Simulation summary

| Crystal | Symmetry | Method | Volume [Å³/atom] |
|---|---|---|---|
| VAg3Au12 | #123 | r²SCAN | 17.3 |
| AgNi2S3 | #164 | r²SCAN | 16.3 |